compound	symmetry	theory	B0 [GPa]
Sr₃Bi₂Te₂S₄	R3̄m	r2SCAN+rVV10	38